Simulation summary

Q: What does r²SCAN+rVV10 give for K3VO4 in I-42m?
A: The density is 2.66 g/cm³, the energy above competing phases is 59 meV/atom and the cohesive energy is 4.73 eV/atom.